Simulation summary

| formula | symmetry | functional | volume [Å³/atom] |
|---|---|---|---|
| La5IrS4 | I4/m | r2SCAN+rVV10 | 25.9 |
| HfZrMoPd | F-43m | r2SCAN meta-GGA | 18.1 |
| UCm3O7 | Cmcm | r2SCAN+U | 15.2 |
| Y3Mg3CuGe2 | No. 189 | r2SCAN meta-GGA | 21.5 |
| Ge(NH2)2F2 | No. 12 | r2SCAN+rVV10 | 8.0 |
| Hf2In | No. 194 | r2SCAN meta-GGA | 21.6 |
| Cs3Pr2TbTe6 | No. 12 | r2SCAN+rVV10 | 40.8 |
| Sc5ZrZn3 | No. 193 | r2SCAN meta-GGA | 20.3 |